- MoW$_2$S$_4$Se$_2$, nanosheet, +1% in-plane biaxial strain: GGA-PBEsol (remark: doubtful) EA 4.21 eV
- BiSb$_3$Se$_2$Te$_4$ (Imm2): r²SCAN (remark: doubtful: it includes the strain energy of another functional's geometry) ΔE$_f$ 0.02 eV/atom
- Al4NP2As (Amm2), at 8 GPa: GFN1-xTB (tight binding) volume 17.5 Å³/atom
- cubic perovskite ZrSrO$_3$: GW (G0W0@LDA) calculated VBM–CBM gap 5.08 eV
- ordered NiGe$_{0.5}$Si$_{0.5}$ (Pmn2$_1$), (001) in-plane biaxial strain of +3%, no out-of-plane cell relaxation: GGA-PBEsol mean nearest-neighbour distance 2.329 Å, shortest Si nearest-neighbour distance 2.283 Å, maximum distance from Si to its first-shell neighbors 2.431 Å
- B1 LaS, under biaxial strain of +1% in the (001) plane: PET-OMat-S (machine-learned potential) lowest q = 0 optical phonon frequency ν$_{opt}$ (minus sign if imaginary) 238.2 cm⁻¹
- Ag12Sn3Sb (Pmm2): PET-OMat-S (machine-learned potential) bulk modulus B$_0$ 74 GPa
- ordered AlP$_{0.25}$As$_{0.75}$ (Amm2): GGA-PBE ΔE$_f$ -0.53 eV/atom